DFT results

crystal	symmetry	functional	remark	result
Ta2Co3Si (11-22) surface	P63/mmc	r²SCAN	-	surface energy 2.8 J/m2
LiGaAl2O2N2	P-4m2	a calculation of effective masses (r²SCAN on HSE06's structure, without spin-orbit coupling)	or more	hole mass in the heaviest direction 50 mₑ
CoMoN2	P63/mmc	r²SCAN	-	shear modulus 134 GPa; Young's modulus 346 GPa
CsSc12In11Ta4Se36	P-1	r²SCAN+rVV10	-	density 4.93 g/cm³; energy above competing phases 124 meV/atom; cohesive energy 4.53 eV/atom